Simulation summary

crystal & system & theory & remark & result \\
\hline
β-Si$_{3}$N$_{4}$ & silver substitutional on silicon, total magnetic moment 1 μB for q = -2 and 0 μB for q = -3 & DD-r²SCAN & - & configuration-coordinate difference ΔQ between the q = -2 and q = -3 equilibrium geometries 1.56 amu^½ Å; max. atomic displacement, -2/-3 0.13 Å \\
baddeleyite-type HfO$_{2}$ & interstitial gold, total magnetic moment 0 μB for q = +1 and 1 μB for q = 0 & DD-r²SCAN & one charge is never the lowest (negative U) & configuration-coordinate difference ΔQ between the q = +1 and q = 0 equilibrium geometries 2.89 amu^½ Å; max. atomic displacement, +1/0 0.22 Å \\